Computed values

At the DFT (PBEsol) level, AlBN2 in R3m (+1% biaxial strain in the (0001) plane) shows an electron effective mass of 0.42 mₑ. According to DFT (PBEsol), hexagonal Fe₂O₉Se₃ in #176 (ε_[0001] = +1.5%, uniaxial) (remark: not the ground state) has an electron effective mass of 1.72 mₑ.